Computed values

formula  space group  lab value  functional  result
orthorhombic Cs2RbAu7  Cmmm  -  r2SCAN  D_calc 10.13 g cm⁻³; E_hull (compound itself excluded from the hull) -4 meV/atom; E_coh 2.90 eV per atom; total density of states (TDOS) at E_F 0.24 per eV per atom
ilmenite-type MnGeO3  -  MnGeO3 (orthopyroxene, Pbca): density = 4.777 g/cm³ (calculated from lattice constants, X-ray diffraction)  r2SCAN  D_calc 5.60 g cm⁻³; E_hull (compound itself excluded from the hull) -11 meV/atom; E_coh 5.02 eV per atom
In4SnSb2Se  I-42m  -  r²SCAN+rVV10  D_calc 5.56 g cm⁻³; E_hull (compound itself excluded from the hull) 31 meV/atom; E_coh 3.03 eV per atom
HgCdO2  C2/m  -  r2SCAN  D_calc 8.97 g cm⁻³; E_hull (compound itself excluded from the hull) -16 meV/atom
n = 2 Ruddlesden–Popper Sr3Ti2O7  -  -  r²SCAN+U  D_calc 5.03 g cm⁻³; E_hull (compound itself excluded from the hull) -2 meV/atom
triclinic Cu13Si2  P-1  -  r²SCAN+rVV10  D_calc 8.56 g cm⁻³; E_hull (compound itself excluded from the hull) 27 meV/atom; E_coh 4.25 eV per atom; total density of states (TDOS) at E_F 0.27 per eV per atom
triclinic In2AlAsSe3  P1  -  r²SCAN+rVV10  D_calc 5.03 g cm⁻³; E_hull (compound itself excluded from the hull) 36 meV/atom; E_coh 3.56 eV per atom
tetragonal Cu3Be  P4/mmm  -  r2SCAN  D_calc 7.92 g cm⁻³; E_hull (compound itself excluded from the hull) 11 meV/atom; E_coh 3.91 eV per atom; total density of states (TDOS) at E_F 0.27 per eV per atom